First-principles data

When a surface O atom (bonded to Ga and In, and to Ta of the adsorbate; 0.4 Å below the adsorbate-free surface's top heavy atom) beside the adsorbed product of the step O-Ta(NMe2)4* + H2O → O-Ta(NMe2)3(OH)* + HNMe2 (earlier: Ta(NMe2)5 binds at O-H and loses NMe2 as HNMe2) on amorphous InGaZnO4 with 6.9 OH per nm² (coverage 0.86 per nm²) is calculated with HSE06 ΔSCF on r²SCAN+rVV10 geometries (remark: its lab check passed, but had no case like this; one small patch, and a learned potential made the glass; the surface is metastable, as it has a lower form; the product may have lower forms), the O 1s core ionization energy (relative to the vacuum level of the surface with no adsorbate, calibrated using one experimental peak) is 534.84 eV and the ΔEB(O 1s) relative to the substrate line is 0.31 eV. We ran HSE06 ΔSCF on r²SCAN+rVV10 geometries on an O atom (in H2IO3Si; bonded to H and O; accepting an H bond from O, donating an H bond to O) of the adsorbed product of the step O-SiH2I* + O3 → O-SiHI(OOOH)* (earlier: SiH2I2 binds at O-H and loses I as HI) on low-cristobalite SiO2 (101) facet terminated by single silanols at 4.9/nm² (coverage 0.61 per nm²) (remark: its lab check passed, but had no case like this; the product may have lower forms) and found that its O 1s core ionization energy (relative to the vacuum level of the surface with no adsorbate, calibrated using one experimental peak) is 539.86 eV and its ΔEB(O 1s) relative to the substrate line is 1.91 eV. When a surface O atom (bonded to H and 3 In; donating an H bond to F; 0.9 Å below the adsorbate-free surface's top heavy atom) beside reacted HF (split into F (on In) and H (on O)) on bixbyite-phase In2O3(111) after hydroxylation, with 3.4 OH/nm² in bridging positions (coverage 0.56 per nm²) is calculated with PBEsol ΔSCF on r²SCAN+rVV10 geometries (remark: its lab check passed, but had no case like this; other products may be lower), the O 1s core ionization energy (relative to the vacuum level of the surface with no adsorbate, calibrated using one experimental peak) is 536.14 eV and the ΔEB(O 1s) relative to the substrate line is 2.09 eV. We ran r²SCAN ΔSCF on r²SCAN+rVV10 geometries on a surface O atom (bonded to 2 Hf, and to Al of the adsorbate; 0.4 Å below the adsorbate-free surface's top heavy atom) beside reacted AlCl3 (split into AlCl2 (on Hf and O) and Cl (on Hf)) on hydroxylated m-HfO2(001) slab with 7.6 bridge-bonded OH per nm² of surface (coverage 0.95 per nm²) (remark: its lab check passed, but had no case like this; other products may be lower) and found that its O 1s core ionization energy (relative to the vacuum level of the surface with no adsorbate, calibrated using one experimental peak) is 535.43 eV, its ΔEB(O 1s) relative to the substrate line is 0.13 eV, its initial-state term of ΔEB(O 1s) relative to the substrate line is -0.31 eV and its O 1s XPS shift due to final-state effects, measured from the substrate's own peak is 0.44 eV. When a surface O atom (bonded to 2 Zr, and to Si of the adsorbate; level with the adsorbate-free surface's top heavy atom) beside intact adsorbed trisilylamine on bare monoclinic ZrO2(-111) (coverage 0.75 per nm²) is calculated with PBEsol ΔSCF on r²SCAN+rVV10 geometries (remark: its lab check passed, but had no case like this; at best metastable, as a reacted form is lower), the O 1s core ionization energy (relative to the vacuum level of the surface with no adsorbate, calibrated using one experimental peak) is 535.30 eV and the ΔEB(O 1s) relative to the substrate line is -0.03 eV. When a surface O atom (bonded to 3 Al, and to Si of the adsorbate; 2.8 Å below the adsorbate-free surface's top heavy atom; one of 2 alike) beside the adsorbed product of the step O-H* + SiH2(NEt2)2 → O-SiH2(NEt2)* + HNEt2 on α-Al2O3(0001) chlorinated to 5.1 terminal Cl and 5.1 bridging OH per nm² (coverage 0.73 per nm²) is calculated with PBEsol ΔSCF on r²SCAN+rVV10 geometries (remark: its lab check passed, but had no case like this; the product may have lower forms), the O 1s core ionization energy (relative to the vacuum level of the surface with no adsorbate, calibrated using one experimental peak) is 538.40 eV and the ΔEB(O 1s) relative to the substrate line is 0.35 eV. We ran HSE06 ΔSCF on r²SCAN+rVV10 geometries on a surface O atom (bonded to H and 3 La; 0.2 Å below the adsorbate-free surface's top heavy atom) beside reacted SiHCl3 (split into Cl2HSi (on O) and Cl (on La)) on hydroxylated (0001) slab of hexagonal La2O3 (OH coverage: 10.0 nm⁻²) (coverage 0.83 per nm²) (remark: its lab check passed, but had no case like this; one of several forms of this termination; the surface is metastable, as it has a lower form; other products may be lower; a little less sure, as it converged slowly) and found that its O 1s core ionization energy (relative to the vacuum level of the surface with no adsorbate, calibrated using one experimental peak) is 533.99 eV. When a surface O atom (bonded to 4 Mg, and to Ta of the adsorbate; 0.7 Å above the adsorbate-free surface's top heavy atom) beside intact adsorbed TaCl5 on bare MgO(100) surface (coverage 0.71 per nm²) is calculated with HSE06 ΔSCF on r²SCAN+rVV10 geometries (remark: its lab check passed, but had no case like this; a bond of the surface opens), the O 1s core ionization energy (relative to the vacuum level of the surface with no adsorbate, calibrated using one experimental peak) is 535.27 eV and the ΔEB(O 1s) relative to the substrate line is 1.58 eV. When an O atom (bonded to H and C, and to Ti of the surface; donating an H bond to Cl) of intact adsorbed MeOH on chlorinated rutile TiO2(110), with 2.6 terminal Cl and 2.6 bridging Cl per nm² (coverage 0.87 per nm²) is calculated with HSE06 ΔSCF on r²SCAN+rVV10 geometries (remark: its lab check passed, but had no case like this), the O 1s core ionization energy (relative to the vacuum level of the surface with no adsorbate, calibrated using one experimental peak) is 539.42 eV and the ΔEB(O 1s) relative to the substrate line is 2.75 eV. When a surface O atom (bonded to 2 H; accepting an H bond from O, donating an H bond to O, donating an H bond to S; 0.7 Å above the adsorbate-free surface's top heavy atom) beside reacted EtSH (split into C2H5S (on Zn) and H2O (with OH from the slab, with no bond to the surface)) on hydroxylated wurtzite ZnO(10-10), with 3.0 terminal OH, 3.0 bridging OH and 3.0 H2O per nm² (coverage 0.75 per nm²) is calculated with HSE06 ΔSCF on r²SCAN+rVV10 geometries (remark: its lab check passed, but had no case like this; other products may be lower), the O 1s core ionization energy (relative to the vacuum level of the surface with no adsorbate, calibrated using one experimental peak) is 536.89 eV and the ΔEB(O 1s) relative to the substrate line is 1.94 eV. When a surface O atom (bonded to 2 Ta; 1.9 Å below the adsorbate-free surface's top heavy atom) beside the adsorbed product of the step O-H* + TaCl5 → O-TaCl4* + HCl on Ta2O5 (amorphous, 4.7 surface OH per nm²) (coverage 0.79 per nm²) is calculated with r²SCAN ΔSCF on r²SCAN+rVV10 geometries (remark: its lab check passed, but had no case like this; one small patch, and a learned potential made the glass; the surface is metastable, as it has a lower form; the product may have lower forms), the O 1s core ionization energy (relative to the vacuum level of the surface with no adsorbate, calibrated using one experimental peak) is 534.66 eV, the ΔEB(O 1s) relative to the substrate line is -0.57 eV, the initial-state term of ΔEB(O 1s) relative to the substrate line is -0.55 eV and the O 1s XPS shift due to final-state effects, measured from the substrate's own peak is -0.02 eV. We ran PBEsol ΔSCF on r²SCAN+rVV10 geometries on a surface O atom (bonded to H and Sn, and to Sn of the adsorbate; donating an H bond to O; 0.1 Å above the adsorbate-free surface's top heavy atom) beside the adsorbed product of the step (O)2Sn(NMe2)2* + H2O → (O)2Sn(NMe2)(OH)* + HNMe2 (earlier: Sn(NMe2)4 binds at O-H and loses NMe2 as HNMe2, then the grafted group loses NMe2 as HNMe2 to another O-H) on hydroxylated rutile SnO2(110), with 4.7 terminal OH and 4.7 bridging OH per nm² (coverage 0.78 per nm²) (remark: its lab check passed, but had no case like this; one NMe2 had taken a further hydrogen beforehand, which the equation doesn't show; the product may have lower forms) and found that its O 1s core ionization energy (relative to the vacuum level of the surface with no adsorbate, calibrated using one experimental peak) is 536.98 eV and its ΔEB(O 1s) relative to the substrate line is 1.04 eV.